{"compound": "Sc3Zn4Ge4", "space_group": "C2/m", "method": "r2SCAN", "plasma frequency [eV]": 3.30, "rms Fermi velocity [×10⁵ m/s]": 4.94, "resistivity times mean free path [×10⁻¹⁶ Ω m²]": 23.2, "lowest plasma frequency [eV]": 2.79, "highest plasma frequency [eV]": 3.93, "resistivity times mean free path along best axis [×10⁻¹⁶ Ω m²]": 16.7}
{"compound": "CaGa2Al", "space_group": "Pnma", "method": "r2SCAN", "plasma frequency [eV]": 3.43, "rms Fermi velocity [×10⁵ m/s]": 6.04, "resistivity times mean free path [×10⁻¹⁶ Ω m²]": 27.5, "lowest plasma frequency [eV]": 1.90, "highest plasma frequency [eV]": 5.25, "resistivity times mean free path along best axis [×10⁻¹⁶ Ω m²]": 12.6}
{"compound": "Sc6SbAs2Te3", "space_group": "C2/m", "method": "r2SCAN", "plasma frequency [eV]": 2.61, "rms Fermi velocity [×10⁵ m/s]": 3.92, "resistivity times mean free path [×10⁻¹⁶ Ω m²]": 30.3, "lowest plasma frequency [eV]": 2.03, "highest plasma frequency [eV]": 3.17, "resistivity times mean free path along best axis [×10⁻¹⁶ Ω m²]": 20.9}
{"compound": "Ca2Sc3Sb4", "space_group": "P21/c", "method": "r²SCAN+rVV10", "plasma frequency [eV]": 1.01, "rms Fermi velocity [×10⁵ m/s]": 1.51, "resistivity times mean free path [×10⁻¹⁶ Ω m²]": 79.5, "lowest plasma frequency [eV]": 0.97, "highest plasma frequency [eV]": 1.04, "resistivity times mean free path along best axis [×10⁻¹⁶ Ω m²]": 76.5}
{"compound": "Pt8GaSi2", "space_group": "C2/m", "method": "r2SCAN", "plasma frequency [eV]": 6.38, "rms Fermi velocity [×10⁵ m/s]": 8.15, "resistivity times mean free path [×10⁻¹⁶ Ω m²]": 10.4, "lowest plasma frequency [eV]": 6.19, "highest plasma frequency [eV]": 6.58, "resistivity times mean free path along best axis [×10⁻¹⁶ Ω m²]": 10.0}
{"compound": "Mg5PtAu2", "space_group": "Pbam", "method": "r2SCAN", "plasma frequency [eV]": 6.17, "rms Fermi velocity [×10⁵ m/s]": 9.06, "resistivity times mean free path [×10⁻¹⁶ Ω m²]": 12.4, "lowest plasma frequency [eV]": 5.90, "highest plasma frequency [eV]": 6.32, "resistivity times mean free path along best axis [×10⁻¹⁶ Ω m²]": 11.8}
{"compound": "YScNi2Ga2", "space_group": "P-3m1", "method": "r2SCAN", "plasma frequency [eV]": 4.35, "rms Fermi velocity [×10⁵ m/s]": 4.42, "resistivity times mean free path [×10⁻¹⁶ Ω m²]": 12.1, "lowest plasma frequency [eV]": 4.30, "highest plasma frequency [eV]": 4.43, "resistivity times mean free path along best axis [×10⁻¹⁶ Ω m²]": 10.2}
{"compound": "Na3RhPu3S8", "space_group": "R-3m", "method": "r2SCAN", "plasma frequency [eV]": 0.34, "rms Fermi velocity [×10⁵ m/s]": 0.43, "resistivity times mean free path [×10⁻¹⁶ Ω m²]": 283, "lowest plasma frequency [eV]": 0.04, "highest plasma frequency [eV]": 0.41, "resistivity times mean free path along best axis [×10⁻¹⁶ Ω m²]": 193}
{"compound": "Mn3Ga4", "space_group": "C2/m", "method": "r2SCAN", "plasma frequency [eV]": 3.15, "rms Fermi velocity [×10⁵ m/s]": 3.81, "resistivity times mean free path [×10⁻¹⁶ Ω m²]": 20.4, "lowest plasma frequency [eV]": 2.22, "highest plasma frequency [eV]": 3.57, "resistivity times mean free path along best axis [×10⁻¹⁶ Ω m²]": 16.1}
{"compound": "SrIrCuAl5", "space_group": "Imm2", "method": "r2SCAN", "plasma frequency [eV]": 4.41, "rms Fermi velocity [×10⁵ m/s]": 7.08, "resistivity times mean free path [×10⁻¹⁶ Ω m²]": 19.5, "lowest plasma frequency [eV]": 3.79, "highest plasma frequency [eV]": 5.32, "resistivity times mean free path along best axis [×10⁻¹⁶ Ω m²]": 13.8}
{"compound": "Sc3Ga2Al", "space_group": "P4/mmm", "method": "r2SCAN", "plasma frequency [eV]": 3.51, "rms Fermi velocity [×10⁵ m/s]": 4.67, "resistivity times mean free path [×10⁻¹⁶ Ω m²]": 20.5, "lowest plasma frequency [eV]": 3.29, "highest plasma frequency [eV]": 3.61, "resistivity times mean free path along best axis [×10⁻¹⁶ Ω m²]": 20.5}
{"compound": "PdPtAgAl", "space_group": "P4mm", "method": "r2SCAN", "plasma frequency [eV]": 7.04, "rms Fermi velocity [×10⁵ m/s]": 10.7, "resistivity times mean free path [×10⁻¹⁶ Ω m²]": 11.3, "lowest plasma frequency [eV]": 6.63, "highest plasma frequency [eV]": 7.79, "resistivity times mean free path along best axis [×10⁻¹⁶ Ω m²]": 9.29}
{"compound": "Hf5Rh3", "space_group": "P4/mmm", "method": "r2SCAN", "plasma frequency [eV]": 4.11, "rms Fermi velocity [×10⁵ m/s]": 4.21, "resistivity times mean free path [×10⁻¹⁶ Ω m²]": 13.1, "lowest plasma frequency [eV]": 2.76, "highest plasma frequency [eV]": 4.64, "resistivity times mean free path along best axis [×10⁻¹⁶ Ω m²]": 10.6}
{"compound": "ZnGa12Al7", "space_group": "R-3", "method": "r2SCAN", "plasma frequency [eV]": 6.63, "rms Fermi velocity [×10⁵ m/s]": 8.99, "resistivity times mean free path [×10⁻¹⁶ Ω m²]": 10.7, "lowest plasma frequency [eV]": 6.28, "highest plasma frequency [eV]": 6.80, "resistivity times mean free path along best axis [×10⁻¹⁶ Ω m²]": 10.2}
{"compound": "CePd2Al3", "space_group": "P6/mmm", "method": "r2SCAN", "plasma frequency [eV]": 4.02, "rms Fermi velocity [×10⁵ m/s]": 4.29, "resistivity times mean free path [×10⁻¹⁶ Ω m²]": 15.5, "lowest plasma frequency [eV]": 3.73, "highest plasma frequency [eV]": 4.56, "resistivity times mean free path along best axis [×10⁻¹⁶ Ω m²]": 14.8}
{"compound": "Ca2Pd6P3", "space_group": "P-62m", "method": "r2SCAN", "plasma frequency [eV]": 2.97, "rms Fermi velocity [×10⁵ m/s]": 4.90, "resistivity times mean free path [×10⁻¹⁶ Ω m²]": 28.4, "lowest plasma frequency [eV]": 2.63, "highest plasma frequency [eV]": 3.55, "resistivity times mean free path along best axis [×10⁻¹⁶ Ω m²]": 19.5}
{"compound": "SrZn11", "space_group": "I41/amd", "method": "r2SCAN", "plasma frequency [eV]": 4.18, "rms Fermi velocity [×10⁵ m/s]": 8.10, "resistivity times mean free path [×10⁻¹⁶ Ω m²]": 24.4, "lowest plasma frequency [eV]": 3.84, "highest plasma frequency [eV]": 4.33, "resistivity times mean free path along best axis [×10⁻¹⁶ Ω m²]": 23.1}
{"compound": "Ba2Pd4ZnSn3", "space_group": "P-4m2", "method": "r2SCAN", "plasma frequency [eV]": 4.04, "rms Fermi velocity [×10⁵ m/s]": 5.26, "resistivity times mean free path [×10⁻¹⁶ Ω m²]": 16.8, "lowest plasma frequency [eV]": 3.08, "highest plasma frequency [eV]": 4.44, "resistivity times mean free path along best axis [×10⁻¹⁶ Ω m²]": 13.6}
{"compound": "Sr8CrRh3O16", "space_group": "I-42m", "method": "r2SCAN", "plasma frequency [eV]": 2.02, "rms Fermi velocity [×10⁵ m/s]": 2.42, "resistivity times mean free path [×10⁻¹⁶ Ω m²]": 31.5, "lowest plasma frequency [eV]": 0.15, "highest plasma frequency [eV]": 2.47, "resistivity times mean free path along best axis [×10⁻¹⁶ Ω m²]": 21.0}
{"compound": "Ba12Pd5Au", "space_group": "C2/m", "method": "r²SCAN+rVV10", "plasma frequency [eV]": 2.09, "rms Fermi velocity [×10⁵ m/s]": 3.66, "resistivity times mean free path [×10⁻¹⁶ Ω m²]": 42.6, "lowest plasma frequency [eV]": 1.83, "highest plasma frequency [eV]": 2.52, "resistivity times mean free path along best axis [×10⁻¹⁶ Ω m²]": 30.8}
{"compound": "SrHf4Te8", "space_group": "C2/m", "method": "r²SCAN+rVV10", "plasma frequency [eV]": 2.68, "rms Fermi velocity [×10⁵ m/s]": 5.00, "resistivity times mean free path [×10⁻¹⁶ Ω m²]": 35.1, "lowest plasma frequency [eV]": 0.43, "highest plasma frequency [eV]": 3.31, "resistivity times mean free path along best axis [×10⁻¹⁶ Ω m²]": 23.5}
{"compound": "NbCu", "space_group": "Cmcm", "method": "r2SCAN", "plasma frequency [eV]": 5.54, "rms Fermi velocity [×10⁵ m/s]": 5.28, "resistivity times mean free path [×10⁻¹⁶ Ω m²]": 9.10, "lowest plasma frequency [eV]": 3.58, "highest plasma frequency [eV]": 7.01, "resistivity times mean free path along best axis [×10⁻¹⁶ Ω m²]": 6.46}
{"compound": "Ce5Y3N8", "space_group": "R-3m", "method": "r2SCAN", "plasma frequency [eV]": 1.71, "rms Fermi velocity [×10⁵ m/s]": 1.52, "resistivity times mean free path [×10⁻¹⁶ Ω m²]": 35.0, "lowest plasma frequency [eV]": 1.34, "highest plasma frequency [eV]": 1.87, "resistivity times mean free path along best axis [×10⁻¹⁶ Ω m²]": 28.8}
{"compound": "AmPt", "space_group": "Cmcm", "method": "r2SCAN", "plasma frequency [eV]": 3.31, "rms Fermi velocity [×10⁵ m/s]": 2.76, "resistivity times mean free path [×10⁻¹⁶ Ω m²]": 18.4, "lowest plasma frequency [eV]": 3.06, "highest plasma frequency [eV]": 3.67, "resistivity times mean free path along best axis [×10⁻¹⁶ Ω m²]": 14.7}
{"compound": "Sc2Pd4GaAl", "space_group": "P-3m1", "method": "r2SCAN", "plasma frequency [eV]": 4.97, "rms Fermi velocity [×10⁵ m/s]": 4.97, "resistivity times mean free path [×10⁻¹⁶ Ω m²]": 10.9, "lowest plasma frequency [eV]": 3.81, "highest plasma frequency [eV]": 5.46, "resistivity times mean free path along best axis [×10⁻¹⁶ Ω m²]": 9.25}
{"compound": "Ag2InSn", "space_group": "P4/mmm", "method": "r2SCAN", "plasma frequency [eV]": 8.44, "rms Fermi velocity [×10⁵ m/s]": 13.4, "resistivity times mean free path [×10⁻¹⁶ Ω m²]": 9.53, "lowest plasma frequency [eV]": 7.89, "highest plasma frequency [eV]": 8.70, "resistivity times mean free path along best axis [×10⁻¹⁶ Ω m²]": 8.94}
{"compound": "ScCu4Sn", "space_group": "F-43m", "method": "r2SCAN", "plasma frequency [eV]": 4.08, "rms Fermi velocity [×10⁵ m/s]": 3.81, "resistivity times mean free path [×10⁻¹⁶ Ω m²]": 12.3}
{"compound": "Pd8ZnSi2", "space_group": "C2/m", "method": "r2SCAN", "plasma frequency [eV]": 4.75, "rms Fermi velocity [×10⁵ m/s]": 5.78, "resistivity times mean free path [×10⁻¹⁶ Ω m²]": 13.3, "lowest plasma frequency [eV]": 4.55, "highest plasma frequency [eV]": 4.89, "resistivity times mean free path along best axis [×10⁻¹⁶ Ω m²]": 12.8}
{"compound": "V3Cr2B6", "space_group": "Cmmm", "method": "r2SCAN", "plasma frequency [eV]": 4.15, "rms Fermi velocity [×10⁵ m/s]": 3.32, "resistivity times mean free path [×10⁻¹⁶ Ω m²]": 10.5, "lowest plasma frequency [eV]": 3.50, "highest plasma frequency [eV]": 4.50, "resistivity times mean free path along best axis [×10⁻¹⁶ Ω m²]": 9.01}
{"compound": "VWMo4", "space_group": "Cmmm", "method": "r2SCAN", "plasma frequency [eV]": 7.03, "rms Fermi velocity [×10⁵ m/s]": 7.89, "resistivity times mean free path [×10⁻¹⁶ Ω m²]": 8.35, "lowest plasma frequency [eV]": 6.82, "highest plasma frequency [eV]": 7.24, "resistivity times mean free path along best axis [×10⁻¹⁶ Ω m²]": 8.08}
{"compound": "MgRh3Sn2", "space_group": "Cmmm", "method": "r2SCAN", "plasma frequency [eV]": 4.75, "rms Fermi velocity [×10⁵ m/s]": 6.85, "resistivity times mean free path [×10⁻¹⁶ Ω m²]": 16.1, "lowest plasma frequency [eV]": 3.50, "highest plasma frequency [eV]": 6.32, "resistivity times mean free path along best axis [×10⁻¹⁶ Ω m²]": 9.42}
{"compound": "PdPt3Sb2", "space_group": "C2/m", "method": "r2SCAN", "plasma frequency [eV]": 3.64, "rms Fermi velocity [×10⁵ m/s]": 5.33, "resistivity times mean free path [×10⁻¹⁶ Ω m²]": 21.4, "lowest plasma frequency [eV]": 2.72, "highest plasma frequency [eV]": 4.59, "resistivity times mean free path along best axis [×10⁻¹⁶ Ω m²]": 13.8}